Computed values

DD-PBE0 run on peroxide-type STH defect (q = +2) in a-InGaZnO4, on atoms up to a few Å from an O site at the VB top, whose original bonds to Zn measured 1.89, 1.98, 2.00 and 2.00 Å (remark: a learned potential made the glass; not checked against measurements, and a related check on crystals missed; one site in one model) finished: charge-state transition level (2+/0) under the CBM = 1.99 eV, charge-state transition level (2+/0) referenced to the VBM = 1.36 eV
r2SCAN+rVV10 run on As dangling bond backed by one As atom, one Ga atom and one In atom near the Al2O3 interface with the As-terminated (001) face of In0.5Ga0.5As, 1.4 Å into the In0.5Ga0.5As from interface 2, the lower As-terminated (001) face of In0.5Ga0.5As against Al2O3, total charge 0, reaction: among the atoms of As• + H2O, a step that breaks O-H and forms As-H (remark: one path at one site in one model; the reactants have a lower arrangement; not checked against measurements) finished: reaction energy = -0.10 eV